{"compound": "surface-hydroxylated m-HfO2(-111) (2.3 OH_t and 2.3 OH_br per nm²)", "system": "surface Hf atom (bonded to 6 O, and to Cl of the adsorbate; 1.7 Å below the adsorbate-free surface's top heavy atom) beside reacted SiH3Cl (split into SiH3 (on Hf and O) and Cl (on Hf)), coverage 0.76 per nm²", "method": "r2SCAN+rVV10", "remark": "other products may be lower", "shortest bond length Hf-O [Å]": 2.12, "longest bond length Hf-O [Å]": 2.27, "bond length Hf-Cl (to the adsorbate) [Å]": 2.54}